the Cl impurity in the bcc-Mo Σ3(110) twist GB (segregation site: most compressed Mo, boundary area per solute atom = 0.84 nm²) was studied in DFT (r2SCAN) (remark: this method missed its lab check), where its solute segregation energy, referenced to a substitutional site in bulk Mo (negative values favour segregation) equals 0.01 eV.
aluminum at the coincidence-lattice interface of molybdenum (110) with the tantalum-terminated (0001) face of WC-type TaN (1 solute per 1.05 nm², 15:14 surface unit cell match, twist angle 0.4°, TaN strain 1.4% and -0.7%) was studied in DFT (PBEsol) (remark: not checked against measurements; an idealized interface, with no sites tried inside the TaN), where its E_seg at the most favorable segregation site, relative to a substitutional site in bulk Mo (negative if bound) equals -0.13 eV.
Within DFT (r2SCAN), Si at the coincidence boundary between Mo (110) and hexagonal wurtzite AlN (000-1) terminated by N (on the highest-compression Mo site, 1 solute per 0.84 nm², 6:5 surface-cell ratio, 19.5° in-plane rotation, AlN under 1.4% and -0.6% strain) (remark: not checked against measurements; an idealized interface, with no sites tried inside the AlN) is found to have a solute segregation energy, referenced to a substitutional site in bulk Mo (negative values favour segregation) of -0.07 eV.
Nb at the Mo(110)/TiN(111) coincidence interface with Ti-terminated TiN (on the highest-compression Mo site, 1 solute per 0.98 nm², 14:13 surface-cell ratio, 0.8° in-plane rotation, TiN under 0.2% and -2.7% strain) was studied in DFT (r2SCAN) (remark: not checked against measurements; an idealized interface, with no sites tried inside the TiN), where its solute segregation energy, referenced to a substitutional site in bulk Mo (negative values favour segregation) equals 0.08 eV.
Within DFT (r2SCAN), solute Re at the Mo(110)/bcc-Ta(110) CSL heterointerface (substituting on the most compressed Mo site, one solute atom per 0.63 nm², matched at 9:8 surface cells, rotated by 19.5°, Ta strained by 1.1% and 1.1%) (remark: not checked against measurements; an idealized interface, with no sites tried inside the Ta; an atom of the conductor has entered the other material) is found to have a solute segregation energy, referenced to a substitutional site in bulk Mo (negative values favour segregation) of -0.06 eV.
Mn at the coincidence interface of Mo(110) with Al-terminated α-Al2O3(0001) (substituting for Mo 1.7 Å from the interface plane, one solute atom per 0.77 nm², matched at 11:4 surface cells, rotated by 7.1°, Al2O3 strained by 2.4% and -3.9%) was studied in DFT (r2SCAN) (remark: not checked against measurements; an idealized interface, with no sites tried inside the Al2O3; the cell's two interfaces act on each other across the thin layer), where its solute segregation energy, referenced to a substitutional site in bulk Mo (negative values favour segregation) equals -0.12 eV.